Within r²SCAN, Zn3Au6Sr2 [R-3c] is found to have a computed Eg of 0.00 eV.
Within HSE06, MgZn2P2 [I-42d] is found to have a computed Eg of 1.94 eV.
Within DD-r2SCANH with spin-orbit coupling, TaLu3O7 [C2221] is found to have a computed Eg of 5.91 eV.
cubic PbRbCl3 was studied in HSE06, where its computed Eg equals 2.65 eV.
Within HSE06, ZnCuPS4 [I-4] is found to have a computed Eg of 3.23 eV.
Within HSE06, In2AgNaTe4 [I-4] is found to have a computed Eg of 1.48 eV.
Within r²SCAN, Al2Fe3Ag5S10 [Pm] is found to have a computed Eg of 0.71 eV.
Gd3Sn2Si [Cmcm] was studied in r²SCAN, where its computed Eg equals 0.00 eV.
Fe4MnSrO8 [P-31m] was studied in r2SCAN+U, where its computed Eg equals 2.14 eV.
Within r²SCAN, Ta2CuSe4 [Pmc21] is found to have a computed Eg of 0.00 eV.
TlBi2CuTe4 [Cmc21] was studied in r2SCAN+rVV10, where its computed Eg equals 0.52 eV.
LaLiRb2Br6 [Fm-3m] was studied in DD-r2SCANH with spin-orbit coupling, where its computed Eg equals 6.79 eV.